1. ordered In0.75Ga0.25Bi (space group P-43m, no. 215), substitutional tin impurity at the gallium site (Sn_Ga), 1-in-4 replacement: PBEsol density of states within about 0.4 eV of the Fermi level 0.519 states/eV per atom
2. Ge2Si5C (space group Amm2), neutral H interstitial, 32-atom cell: r2SCAN density of states within about 0.4 eV of the Fermi level 0.147 states/eV per atom
3. Fe2In3GaSe8 (space group C2, no. 5): PBEsol density of states within about 0.4 eV of the Fermi level 0.388 states/eV per atom, spin polarisation near the Fermi level -92.27 %, largest spin moment on one atom 3.180 μB, energy of mixing from FeIn2Se4 and FeGa2Se4 in the I-42m structure 2.767 meV/atom
4. Co2PdNi5 (space group R3m, no. 160), substitutional platinum impurity at the nickel site (Pt_Ni) (site 2 of 5), 20% Pt-doped: optB86b-vdW density of states within about 0.4 eV of the Fermi level 1.359 states/eV per atom, spin polarisation near the Fermi level -60.81 %, net spin moment of the cell 6.361 μB, largest spin moment on one atom 1.742 μB
5. LaMn2Al2C (space group P4/mmm, no. 123), neutral vacant manganese site (Va_Mn), periodic cell with 24 atoms: PBEsol (remark: doubtful: the cell isn't fully relaxed) density of states within about 0.4 eV of the Fermi level 0.647 states/eV per atom, spin polarisation near the Fermi level -24.92 %, net spin moment of the cell 6.433 μB, largest spin moment on one atom 1.748 μB
6. TaW7 (space group P-4m2): HSE06 density of states within about 0.4 eV of the Fermi level 0.405 states/eV per atom
7. IrAl3 (space group P63/mmc, no. 194), substitutional tantalum impurity at the iridium site (Ta_Ir), 12.5% Ta-doped: HSE06 density of states within about 0.4 eV of the Fermi level 0.127 states/eV per atom
8. Pt2Al3 (space group C2/m, no. 12): PBEsol density of states within about 0.4 eV of the Fermi level 0.189 states/eV per atom